Simulation summary

| crystal | symmetry | system | method | work function [eV] |
|---|---|---|---|---|
| Al4Cu2Ti (11-20) | R3m | 4.2 Å slab | rev-vdW-DF2 | 4.18 |
| Co2Zr2Sc3 | - | (001)-oriented slab, approximately 15 Å thick, indexed in the unit cell of the ordered structure | DFT (PBEsol) | 2.78 |
| AgFeY3 | - | (010)-oriented slab, film thickness ~8 Å, plane indexed on the ordered lattice, Zn replacing the outermost Ag atoms | r2SCAN meta-GGA | 2.90 |
| Ni2PtCoSi5 (11-20) | P3m1 | 7.5 Å slab | TASK | 4.64 |